Computed values

PBE0 gives MoW2O9 (space group Cmmm) (uniaxial [001] strain of +3%, laterally clamped) a calculated band gap of 1.9 eV.